- bare Co(0001) vs. methylated amorphous SiO2 standing in for SiOCH, σ(Si-CH3) = 2.8 nm⁻², σ(OH) = 1.4 nm⁻², initial uptake of bis(ethylcyclopentadienyl)ruthenium after the inhibitor acetylacetone (enol) (100 Pa; a layer with a one-molecule gap in each cell wherever it stays), precursor pressure of 10 Pa: transition-state theory on optB88-vdW//r2SCAN+rVV10 (no better than guessing on published processes) (remark: r2SCAN+rVV10 missed its lab check on sticking probabilities; first steps on ideal surfaces, not a film's selectivity; one patch of a glass that a learned potential made; the slab may have a lower form; this approach missed its lab check on selectivity; uptake on Co(0001) may be too high; uptake on SiOCH may be too high) log10 of the relative uptake rate on Co(0001) versus SiOCH at 250 °C 13.7, log10 of the relative uptake rate on Co(0001) versus SiOCH at 350 °C 10.7
- clean AlN(10-10), band of the Al-N stretch of NH bonded to Al and N (mixed with the skeletal bend at NH2 bonded to Al and N; one mode per cell) at the reacting site after the step N2H4(g) → N2H3* + H* (at two bonded surface atoms (bare Al and bare N)), simulation cell of 1.2 nm²: DFT-PBEsol (remark: the product may have lower forms) ν̃_harm 646 cm^-1